compound  symmetry  case  functional  remark  result
In₅P₂AsSb₂  I4̄m2, no. 119  -  mTASK  -  directional harmonic mean hole mass ⟨1/mh*⟩⁻¹ 0.105 m_e
CH₄N₂Se  P4̄2₁m, no. 113  +3% biaxial strain in the (001) plane  DFT-LDA  doubtful  directional harmonic mean hole mass ⟨1/mh*⟩⁻¹ 2.353 m_e
SnO  Pca2₁, no. 29  +3% uniaxial strain along [100], other dimensions held  rev-vdW-DF2  -  directional harmonic mean hole mass ⟨1/mh*⟩⁻¹ 1.117 m_e; median photon energy of the optical transitions 4.257 eV; strain energy Es 1.735 meV per atom; uniaxial stress (tension positive) 1.193 GPa
Lu₄Si₃GeO₁₄  R3̄m, no. 166  -  r²SCAN  -  directional harmonic mean hole mass ⟨1/mh*⟩⁻¹ 1.440 m_e
HfSiGe₂O₈  P1̄, no. 2  P-1 order with 50% unlike pairs  GGA-PBEsol  -  directional harmonic mean hole mass ⟨1/mh*⟩⁻¹ 1.558 m_e; total energy with respect to the C2/m configuration with 67% unlike-atom pairs 17.48 meV per atom
CuAgCdSiSe₂Te₂  C2, no. 5  on the lattice of CuAgZnSiSe2Te2  GGA-PBEsol  doubtful: the gap is so narrow that the bands may be inverted  directional harmonic mean hole mass ⟨1/mh*⟩⁻¹ 0.140 m_e
C₅H₃I₂N  Fmm2, no. 42  +0.75% uniaxial strain along [100]  r²SCAN+D3(BJ)  -  directional harmonic mean hole mass ⟨1/mh*⟩⁻¹ 1.028 m_e; strain energy Es 0.041 meV per atom; uniaxial stress (tension positive) 0.107 GPa
HfZrGe2O8  P-42m  -  DFT-LDA  doubtful  directional harmonic mean hole mass ⟨1/mh*⟩⁻¹ 1.625 m_e
Pb2HfSnO6  P4/mmm  -  MGGAC  -  directional harmonic mean hole mass ⟨1/mh*⟩⁻¹ 0.524 m_e
ordered Sn₀.₅Si₂.₅N₄  Pm, no. 6  +4.5% shear strain between [010] and [001]  r²SCAN  -  directional harmonic mean hole mass ⟨1/mh*⟩⁻¹ 1.216 m_e; median photon energy of the optical transitions 9.890 eV; strain energy Es 6.530 meV per atom; shear stress σs 4.097 GPa
SnGe₂SiO₈  Cmmm, no. 65  +1.6% uniaxial strain along [010], other dimensions held  GGA-PBEsol  -  directional harmonic mean hole mass ⟨1/mh*⟩⁻¹ 1.420 m_e; strain energy Es 3.165 meV per atom; uniaxial stress (tension positive) 6.964 GPa
InGaSSe  -  sheet, -0.75% biaxial strain in its plane  GGA-PBEsol  -  directional harmonic mean hole mass ⟨1/mh*⟩⁻¹ 0.747 m_e; strain energy Es 0.992 meV per atom; mean in-plane 2D stress (positive = tensile) -0.328 N/m